Cu2O(100) with 5.6 bridging OH per nm² (a model of copper's native oxide), carrying the product of Mo(cht)(CO)3 → Mo(cht)(CO)2* + CO, H2 adsorbed, 1.43 nm² cell by transition-state theory on rev-vdW-DF2//r2SCAN+rVV10 (remark: not checked against measurements; the reference surface relaxed to a lower form) -> molecular desorption activation energy from the local Arrhenius slope at 250 °C 0.00 eV, log10 of the first-order rate constant for molecular desorption in s⁻¹ at 150 °C 12.6, log10 of the first-order rate constant for molecular desorption in s⁻¹ at 250 °C 12.6, log10 of the first-order rate constant for molecular desorption in s⁻¹ at 350 °C 12.6, log10 of the first-order rate constant for molecular desorption in s⁻¹ at 450 °C 12.6
HfO2 (amorphous, 6.7 surface F per nm²), tricarbonyl(2,3-dimethylbutadiene)ruthenium adsorbed, 1.19 nm² periodic slab model by transition-state theory on r2SCAN+rVV10 (remark: not checked against measurements; one patch of a glass that a learned potential made; the slab has a lower form) -> molecular desorption activation energy from the local Arrhenius slope at 250 °C 1.11 eV, log10(A_des / s⁻¹) for molecular desorption at 250 °C 18.9, log10 of the first-order rate constant for molecular desorption in s⁻¹ at 150 °C 5.7, log10 of the first-order rate constant for molecular desorption in s⁻¹ at 250 °C 8.3, log10 of the first-order rate constant for molecular desorption in s⁻¹ at 350 °C 9.9, log10 of the first-order rate constant for molecular desorption in s⁻¹ at 450 °C 11.1
bare Cu(110), bis(ethylcyclopentadienyl)ruthenium adsorbed on a full inhibitor layer of (dimethylamino)trimethylsilane (bound by SiMe3(NMe2) → SiC5H14N* + ½ H2; 1.9 per nm²), 1.08 nm² cell by transition-state theory on rev-vdW-DF2//r2SCAN+rVV10 (remark: not checked against measurements; with estimated vibrations) -> molecular desorption activation energy from the local Arrhenius slope at 250 °C 0.58 eV, log10 of the first-order rate constant for molecular desorption in s⁻¹ at 150 °C 11.3, log10 of the first-order rate constant for molecular desorption in s⁻¹ at 250 °C 12.6
a-SiO2 slab with 4.1 surface OH per nm², bis(ethylcyclopentadienyl)ruthenium adsorbed on a full inhibitor layer of (dimethylamino)dimethyl(3,3,3-trifluoropropyl)silane (bound by SiMe2(C2H4CF3)(NMe2) + H* → SiC5H10F3* + C2H7N; 2.1 per nm²), less one molecule per cell,, 1.45 nm² periodic slab model by transition-state theory on rev-vdW-DF2//r2SCAN+rVV10 (remark: not checked against measurements; one patch of a glass that a learned potential made; the slab has a lower form; with estimated vibrations) -> molecular desorption activation energy from the local Arrhenius slope at 250 °C 0.93 eV, log10 of the first-order rate constant for molecular desorption in s⁻¹ at 150 °C 7.2, log10 of the first-order rate constant for molecular desorption in s⁻¹ at 250 °C 9.3, log10 of the first-order rate constant for molecular desorption in s⁻¹ at 350 °C 10.7